Calculated properties

crystal, space group, functional, ΔE_f [eV atom⁻¹]
Y6Al2SiS14, P3, r²SCAN, -1.95
Y2Ba3O6, "I4/mmm, tetragonal", r²SCAN, -3.24
AlGeP, "P3m1, trigonal", r²SCAN, -0.43
Li2BeH4, P21/c, r²SCAN, -0.36
TiHf7O16, "P-1, triclinic", r²SCAN, -3.73
double perovskite TaFeCa2O6, -, r2SCAN+U, -3.02
KPuO5C, "P6_3/mmc, hexagonal", r²SCAN, -2.46
PtSr2N2, "I4/mmm, tetragonal", r²SCAN, -0.76
Nb3P, "I-4, tetragonal", r²SCAN, -0.70
GdY3O6, C2, r²SCAN, -3.83
RbSbBrF3, "P-1, triclinic", r²SCAN, -2.37
CaBe2Ge2-type Ni2SmAs2, -, r²SCAN, -0.89
MnRhAs, P-62m, r²SCAN, -0.52
Y2(CN2)3 (yttrium carbodiimide), "R-3c, rhombohedral", r²SCAN, -0.93
Ba2SiSe2S2, "P2_1/m, monoclinic", r2SCAN+rVV10, -1.83
zircon-type neodymium chromate(V), -, r2SCAN+U, -2.75